DFT results

Crystal  System  Functional  Remark  Result
PtSi(110) contact on Si0.5Ge0.5(111) with Te at the Ge or Si site of the interface  1.25·10¹⁴ at./cm²  DFT (r2SCAN)  a nearly equal site gives another shift; the Fermi level reaches a band edge; a lone dopant may differ; an idealized interface; this method failed its lab check  change in n-type Schottky barrier height (doped − undoped) -0.47 eV
I-42d CdSnAs2(110) on I-42d CuAlTe2(110)  -  r2SCAN+rVV10  -  work of separation per unit interface area 1.21 J/m²; min. cross-interface atomic distance 2.35 Å; dipole at the interface -0.04 eV
Al0.5Si0.5O1.5N0.17/GaN  -  DFT (r2SCAN)  a learned potential made the glass  dielectric layer mass density 2.473 g/cm³; optical dielectric constant of the insulator 2.427
Ti0.5Y0.5O1.27N0.32/4H-SiC  -  DFT (r2SCAN)  a learned potential made the glass  dielectric layer mass density 4.466 g/cm³; optical dielectric constant of the insulator 4.835
Si0.9Mg0.1O1.9/SiGe3  -  dielectric-dependent PBE0  a learned potential made the glass; this method failed its lab check  theoretical Eg,ins 8.870 eV
film of Sb(0001) on rutile-type SnO2(110)  -  r2SCAN+rVV10  -  interfacial distance 2.05 Å
ZnO/Mg0.125Zn0.875O on ZnO(0001)  -  HSE06 + spin-orbit coupling  this method failed a lab check: barrier for holes  valence band discontinuity ΔEv (positive if higher in ZnO) 0.104 eV
Ia-3 Tm2O3(110) on Fm-3m PbSe(110)  -  r2SCAN+rVV10 with HSE06 band edges  4f levels left out  valence band discontinuity ΔEv (positive if higher in Tm2O3) -2.48 eV
BiTeBr/PbI2 heterobilayer  -  r2SCAN+rVV10  -  interlayer adhesion energy 8.49 meV/Å^2; interlayer distance 3.59 Å; interface dipole potential step 0.025 eV
6H-SiC(0001) covered by TiIr3  -  DFT (r2SCAN)  -  interface energy 1.33 J/m²
Cu as an interstitial at the interface of SiO2 on Si(110), graded model  1.59×10¹⁴ per cm²  DFT (r2SCAN)  another sort of site lies lower; a nearly equal site gives another shift; includes band bending; an idealized interface; this method failed its lab check  dopant-induced potential step at the SiO2/Si interface (positive when SiO2 bands rise relative to Si) -0.31 eV
amorphous Ti0.7Si0.3O2 on InAlAs2  -  dielectric-dependent PBE0  a learned potential made the glass; this method failed its lab check  theoretical Eg,ins 5.901 eV
ZnO(10-10) covered by NbN  -  r2SCAN with HSE06 band edges  this method failed its lab check  electron barrier height 0.08 eV; hole barrier height 2.42 eV
cubic LaMg(100)/orthorhombic SiS2(010)  -  r2SCAN+rVV10 with HSE06 band edges  this method failed a lab check: a barrier's change between two metals on one substrate  electron barrier height 2.11 eV; hole barrier height 1.76 eV
Mg0.9Er0.1O1.05/Si  -  r2SCAN with hybrid band edges  a learned potential made the glass; this method failed its lab check; 4f levels left out  conduction band offset (Mg0.9Er0.1O1.05 relative to Si) 1.345 eV; valence band offset (barrier for holes) 3.266 eV
cubic Lu2O3(110)/cubic FeCo(110) junction  -  r2SCAN+rVV10  this method missed its lab check  out-of-plane static dielectric constant of the film material (bulk value) 11.8; ion-clamped dielectric constant of the film's bulk crystal perpendicular to the film plane 3.94